compound & symmetry & functional & modulus of rigidity (G) [GPa] & Young's modulus [GPa] \\
\hline
BeZnO$_2$ & Pna2$_1$ & r2SCAN & 88 & 227 \\
Zn$_2$Rh$_4$Hf & Cmmm & r2SCAN & 89 & 231 \\